Computed values

crystal, case, theory, remark, electric quadrupole coupling constant C_Q of the O-17 nucleus [MHz]
low-density amorphous InGaZnO4 (5.53 g/cm³), "O atom (bonded to 1 In, 1 Ga and 2 Zn; 2.86 Å from the defect) at interstitial H (charge +1; as a hydroxyl; nearest metals Zn at 2.4 Å, Ga at 2.5 Å, Ga at 2.5 Å, In at 2.6 Å and In at 3.0 Å)", LAK on r2SCAN geometries, such values missed their lab check; a learned potential made the glass, -3.29